Formula, Symmetry, Case, Functional, Remark, Result
ordered Hf0.5Zr0.5O2, Pc, "point defect Sr_Hf, M_tot = 0 μ_B at q = 0, M_tot = 1 μ_B at q = -1", hybrid DFT (HSE06), "a lower electronic state was found; one charge is never the lowest (negative U); from an extrapolated curve; such barriers missed their lab check, and real ones can be far lower", "classical thermal barrier for electron capture from the 1D configuration-coordinate model, starting charge state 0 0.00 eV; activation barrier for capture of an electron at charge 0, Marcus model 0.07 eV"
"Si(111) capped by a monolayer of H, one on each topmost Si", -, "etch step Cl2(g) → Cl (on a further Si) + Cl (on a further Si), with the surface's Si-Si and Si-Si parted, and Si-H formed (the first reaction of Cl2 near the Ge-Si back bond of (*Si)GeCl3), 1.15 nm^2 surface supercell", r²SCAN+rVV10, not checked against measurements, "adsorption energy of the reactant in the initial state, negative when bound -0.27 eV; energy change from the separated reactants to the product -0.84 eV"